Computed values

We ran r2SCAN+rVV10 on polar orthorhombic (Pca21) Hf0.5Zr0.5O2 with N on 3.12% of the anion sites and compensating vacancies on 1.56% of the O sites (stress-free, one quasi-random Hf16Zr16O61N2 cell) and found that its effective coordination number of N is 3.8 and its mean bond length of N is 2.130 Å. When the gas-phase reaction GePh4 → GePh3 + Ph is calculated with a collision-limit estimate on ωB97M-V//PBE0-D3(BJ) (remark: not checked against measurements), the log10 of an upper bound on the high-pressure rate constant in s⁻¹ (200 °C) is -21.4, the log10 of an upper bound on the high-pressure rate constant in s⁻¹ (300 °C) is -14.0 and the log10 of an upper bound on the high-pressure rate constant in s⁻¹ (400 °C) is -8.9. We ran optB88-vdW//rev-vdW-DF2 on the reaction O2* → 2 O* on Ru/Si-terminated CsCl-type RuSi(110) precovered with 13.4 O per nm² (0.97 nm² cell) (remark: the same calculation in rev-vdW-DF2 missed its lab check on clean surfaces' barriers; the layer has a lower arrangement that the search missed; the surface itself rearranges; the layer rearranges into a higher form than its reference, and a lower one may exist; may include a further rebuilding of the surface; the path may rise further; any barrier to entering the layer is left out; only an estimate, as no saddle converged) and found that its energy of the transition state relative to the gas-phase reactant is -2.50 eV. When Y/Al co-doped CaTiO3 perovskite (4 Y replacing Ca and 4 Al replacing Ti per 8 f.u.) (one quasi-random cell, stress-free) is calculated with PBEsol (remark: not checked against measurements; the perovskite cell's tilts and polarity may come from its cation order), the energy relative to 0.5 perovskite CaTiO3 + 0.5 perovskite YAlO3 is 58.4 meV per formula unit. When the reaction C4H7O2* + H* → C3H8 + CO2* at a full inhibitor layer of butanoic acid (bound by nPrCOOH + OH* → C4H7O2* + H2O; 5.0 per nm²) on a-HfO2 slab with 6.7 surface OH per nm² (1.19 nm² cell) is calculated with transition-state theory on optB88-vdW//r2SCAN+rVV10 (remark: r2SCAN+rVV10 missed its lab check on layers' densities and losses; a product that is written as adsorbed lies loose; one patch of a glass that a learned potential made; other bonds change too; the loss may only thin the layer; with estimated vibrations), the log10 of the net rate per site in s⁻¹, ignoring competing reactions (150 °C) is -20.8, the log10 of the net rate per site in s⁻¹, ignoring competing reactions (250 °C) is -14.3, the log10 of the net rate per site in s⁻¹, ignoring competing reactions (350 °C) is -9.8 and the log10 of the net rate per site in s⁻¹, ignoring competing reactions (450 °C) is -6.6. We ran DD-RSH-CAM on Sc on Te's site in alpha-TeO2 in P41212 (remark: this charge state isn't settled) and found that its distance from the Sc atom to its nearest neighbour, O (charge +3) is 2.07 Å, its displacement of the Sc atom from the lattice site (charge +3) is 1.29 Å, its distance from the Sc atom to its nearest neighbour, O (charge +2) is 2.05 Å, its displacement of the Sc atom from the lattice site (charge +2) is 0.77 Å, its distance from the Sc atom to its nearest neighbour, O (charge -1) is 1.92 Å and its displacement of the Sc atom from the lattice site (charge -1) is 0.10 Å. When gaseous AlF2I is calculated with RPBE//r2SCAN+rVV10 (remark: only r2SCAN+rVV10 has a lab check's verdict), the dimerisation energy (per dimer, negative if bound) is -1.44 eV. When the Pd-site vacancy at the Pd/Si-terminated surface of the Fe2P-type Pd2Si(10-10) slab (ideal cut, lowest-energy termination) is calculated with r2SCAN (remark: this method missed its lab check on pure metals' adatoms; a lower path may exist; the crystal distorts easily, so it may depend on the cell), the migration barrier (across [001]) is 1.46 eV and the activation energy of diffusion, formation plus migration (across [001], stoichiometric crystal at 300 °C) is 1.76 eV. We ran PBE0-D3(BJ) on the gas-phase reaction BiBr3 → BiBr2 + Br (remark: not checked against measurements) and found that its bond dissociation enthalpy at 298 K is 248.0 kJ/mol and its reaction entropy at 298 K and 1 bar is 138 J/(mol K). When the gas-phase dissociative ionization e⁻ + Al(NMe2)3 → Al(NMe2)2 + NMe2⁺ + 2 e⁻ is calculated with B2GP-PLYP-D3(BJ)//ωB97X-D3(BJ) (remark: not checked against measurements; a ground state's spin is unsure; the ion is taken intact, though it has a lower isomer), the thermochemical threshold energy at 0 K is 12.78 eV. We ran r2SCAN+rVV10 on the band of the antisymmetric Mo-O stretch of O bonded to Mo (one mode per cell) at the reacting site after the step Si-H* + MoO2Cl2 → Si-MoO2Cl* + HCl on Si(100)-(2×1):H with one H bonded to each Si of every dimer (1.2 nm² cell) (remark: the product may have lower forms) and found that its harmonic wavenumber is 969 cm-1 and its harmonic wavenumber with D in place of H is 969 cm-1. When an adlayer of MoCp on Mo/Si-terminated tetragonal MoSi2(110) (1.25 nm² cell) is calculated with rev-vdW-DF2 (remark: not checked against measurements; lies above a mixture of thinner and denser layers in rev-vdW-DF2), the mean formation energy per adsorbate (1.6 per nm², against Mo(s), CH4(g) and H2(g)) is 4.77 eV. We ran RPBE//rev-vdW-DF2 on the IrCl(CO)3* + O* → IrCl(CO)2* + CO2* step on the (111) surface of Ir (remark: the saddle is only one stage's, and another may be higher; DFT didn't follow the whole path) and found that its activation barrier from the separately adsorbed reactants is 1.26 eV. When the gas-phase dissociative ionization e⁻ + SnMeI2 → SnMeI + I⁺ + 2 e⁻ is calculated with B2GP-PLYP-D3(BJ)//ωB97X-D3(BJ) (remark: not checked against measurements), the thermochemical threshold energy at 0 K is 11.71 eV. When F-substituted anatase TiO2(101), with 1.7 O/nm² of the initially bare surface replaced by 2 F per O (1.16 nm² cell) is calculated with r2SCAN+rVV10, the shift of the vacuum level from the unmodified surface (against the potential deep in the slab) is 0.73 eV. We ran ωB97X-D3(BJ) on gaseous ZrOF2 (name: difluorooxozirconium) and found that its zero-point energy is 0.171 eV. When yttrium-doped wurtzite Al0.75Sc0.25N (16.7% of cation sites) ((0001) film at -3% biaxial strain, one quasi-random Al28Sc12Y8N48 cell) is calculated with r2SCAN+rVV10 (remark: not checked against measurements), the static permittivity perpendicular to c (at fixed strain) is 10.19 and the static permittivity along c (at fixed strain) is 12.67. When the reaction [C4H9O3P]H* + MoF6 → [C4H9O3P]MoF5* + HF at a full inhibitor layer of butylphosphonic acid (bound by BuPO3H2 + OH* → PC4H10O3* + H2O; 3.4 per nm²), less one molecule per cell, on a-SiO2 slab with 4.1 surface OH per nm² (1.45 nm² cell, gas at 10 Pa) is calculated with transition-state theory on rev-vdW-DF2//r2SCAN+rVV10 (remark: not checked against measurements; a higher saddle may lie on the way; from a constrained structure, not a true saddle; one patch of a glass that a learned potential made; the products lie above the transition state; the separated products may be too high; the slab has a lower form; the top may be a constrained point on the way into the layer; with estimated vibrations), the log10 of the net rate per site in s⁻¹, ignoring competing reactions (250 °C) is -1.8, the log10 of the net rate per site in s⁻¹, ignoring competing reactions (400 °C) is -1.6 and the log10 of the net rate per site in s⁻¹, ignoring competing reactions (550 °C) is -1.4. When H2S adsorbed on fluorinated α-Al2O3(1-102), with 8.2 terminal F and 8.2 bridging F per nm² (coverage 0.82 per nm², intact) is calculated with r2SCAN+rVV10 (remark: the surface is metastable, as it has a lower form; a bond of the surface opens), the net Bader charge on the adsorbate is 0.11 e and the vacuum level shift on adsorption is -1.39 eV. When the gas-phase dissociative ionization e⁻ + GaH(NMe3) → Ga(NMe3) + H⁺ + 2 e⁻ is calculated with r2SCAN-D4//ωB97X-D3(BJ) (remark: not checked against measurements), the thermochemical threshold energy at 0 K is 16.43 eV. We ran r2SCAN+rVV10 on the tetragonal P42/nmc phase of HfO2 with 3.12% of the O sublattice left vacant without charge compensation (clamped to the polar phase's (111) plane at +2% biaxial strain, in its own lowest orientation, Hf32O62 cell) (remark: this method missed its lab check; the tetragonal cell is distorted, and is tetragonal only on average) and found that its mean static permittivity (at fixed strain) is 36.1, its static permittivity normal to the film (at fixed strain, with its fourfold axis at about 55° to the film's normal) is 30.3, its lowest principal static permittivity (at fixed strain) is 18.7, its middle principal static permittivity (at fixed strain) is 38.2 and its highest principal static permittivity (at fixed strain) is 51.5. When gaseous NbCl3(SMe) (name: trichloro(methanethiolato)niobium) is calculated with ωB97M-V//ωB97X-D3(BJ) (remark: not checked against measurements), the adiabatic electron affinity is 2.25 eV. We ran PBEsol on Pca2₁ HfO2 with Sc on 12.5% and Ta on 12.5% of the cation sites (stress-free, one quasi-random Hf24Sc4Ta4O64 cell) (remark: not checked against measurements) and found that its Hill bulk modulus is 210 GPa and its Hill shear modulus is 110 GPa. We ran PBEsol on zinc blende GaN doped with 50% Sc on the cation sites (stress-free, one quasi-random Ga24Sc24N48 cell) (remark: not checked against measurements) and found that its energy relative to the wurtzite phase is 64.7 meV per formula unit.